Computed values

formula	symmetry	system	functional	net spin on all the Ga atoms [electrons]	net spin on all the In atoms [electrons]	net spin on all the O atoms [electrons]	net spin on all the Pt atoms [electrons]	net spin on all the Zn atoms [electrons]
indium gallium zinc oxide	P2/m	platinum substituting for gallium, Ga and Zn arranged in rows, defect charge +2, total spin 1/2, approximate point group C1	PBEsol on HSE06 geometries	0.02	0.00	0.56	0.39	0.04